Simulation summary

interstitial H in non-crystalline In-Nb oxide of metal ratio In:Nb = 5:1, charge +1, H bonded to an O whose neighbours are In at 2.15 Å, In at 2.20 Å, Nb at 2.52 Å, next O at 2.03 Å from the H
functional: r²SCAN
remark: a learned potential made the glass; this method's wavenumbers just missed their lab check
harmonic wavenumber of the O–H stretching mode: 3463 cm^-1
length of the O–H bond: 0.981 angstrom
net Bader charge of H: 0.61 e